First-principles data

Q: What does PBE give for trigonal Pd2Si [P31m]?
A: The density of states within about 0.4 eV of the Fermi energy is 0.211 states/eV per atom.